Simulation summary

Nb4Ta2C3 [P3m1]
functional: PBEsol
energy of formation: -0.59 eV per atom

CsSiS3 [P-1], +1.5% axial strain along [100] at fixed cross-section
functional: r2SCAN
mean distance to the nearest neighbour: 2.427 Å
shortest distance from S to its first shell of neighbours: 2.148 Å
longest distance from S to its first shell of neighbours: 2.428 Å